First-principles data

cubic MnPdNi$_{4}$ (space group F$\bar{4}$3m), neutral interstitial N atom (N$_{\mathrm{i}}$), supercell of 24 atoms / r2SCAN (remark: doubtful) / total magnetization of the cell: 24.43 Bohr magnetons
tetragonal Ba$_{2}$Cd(1 1 0) (space group I4/mmm), 14.8 Å thin film / HISS / N(E) within ~0.2 eV of E$_{F}$: 0.988 states/eV per atom
triclinic In$_{7}$GaSe$_{4}$S$_{4}$ (space group P1) / M06-HF / calculated largest eigenvalue gap in the neighborhood of the Fermi level: 5.656 eV / calculated energy separation between the highest filled and lowest empty states: 5.656 eV
monoclinic Sc$_{4}$SbTe$_{2}$S$_{2}$ (space group C2/m) / SG4 (remark: doubtful: it includes the strain energy of another functional's geometry) / E$_{mix}$ (ref. Sc$_{4}$SbTe$_{4}$ and Sc$_{4}$SbS$_{4}$, both C2/m): 2.599 meV/atom
In3BiTe4 (space group I4/mmm), neutral Bi vacancy, 32-atom cell / r²SCAN+SOC / N(E) within ~0.4 eV of E$_{F}$: 0.441 states/eV per atom
orthorhombic In$_{5}$GaP$_{6}$ (space group C222) / optB88-vdW / calculated largest eigenvalue gap in the neighborhood of the Fermi level: 0.577 eV / calculated energy separation between the highest filled and lowest empty states: 0.577 eV
tetragonal PtAu$_{8}$(0 0 1) (space group I4/mmm), 6.1 Å thin film / PBEsol / surface energy per unit area: 1.32 J m-2
Pd8InSn2 (space group Immm) / r²SCAN+D3(BJ)-ATM / volume per atom: 16.6 Å^3/atom
rhombohedral In$_{3}$Al$_{5}$PAs$_{7}$ (space group R3m), neutral Al antisite on the In site (Al$_{\mathrm{In}}$) (site 1 of 3), 48-atom supercell, elemental reference states / r2SCAN / E$_{f}$: -0.69 eV
Sr3Ir2Ga4 (space group C2/m), (010) surface, 8.9 Å film / HSE06 / vacuum work function: 3.25 eV
PdSe2 (space group Pa-3), Re substituting for Pd, 1 in 8 / LDA / N(E) within ~0.4 eV of E$_{F}$: 0.554 states/eV per atom
triclinic Pb$_{5}$SSe$_{4}$ (space group P$\bar{1}$) / HSE06 / calculated bandgap: 0.82 eV
triclinic Ba$_{9}$In$_{4}$ (space group P$\bar{1}$), neutral vacancy on the In sublattice (V$_{\mathrm{In}}$), supercell of 26 atoms / PBEsol / N(E) within ~0.4 eV of E$_{F}$: 1.131 states/eV per atom
monoclinic La$_{3}$CuO$_{6}$(1 1 0) (space group P2/m), 9.5 Å thin film / PBEsol / E$_{vac}$ − E$_{CBM}$: 4.47 eV
Ba$_{3}$Ca, (110) surface slab, roughly 14 Å in thickness, outermost Ba sites occupied by Eu / r2SCAN / vacuum work function: 2.65 eV
RhAu3Cu4 (space group C2/m), (100) surface, 4.0 Å film / HSE06 (remark: doubtful: it includes the strain energy of another functional's geometry) / surface energy per unit area: 1.37 J m-2